hybrid DFT (HSE06) gives a Mo substitutional on Ga in wurtzite gallium nitride (space group P63mc, hexagonal) (charge +1, spin 1, about C3v symmetry, nucleus: Ga with 4 N at 1.93 to 1.99 Å, 3.17 Å from the atom with the most spin, mean of 3 alike) a ⁶⁹Ga quadrupolar coupling constant CQ of 16.3 MHz, a quadrupolar asymmetry parameter ηQ of 0.49, a ∫(ρ↑ − ρ↓) dV over the atom's Voronoi cell of 0.011 electrons, a s-orbital spin population in the atom's PAW sphere of 0.005 electrons, a local p-channel spin population (PAW-sphere projection) of 0.007 electrons and an atomic d spin population ρd (PAW sphere) of 0.001 electrons.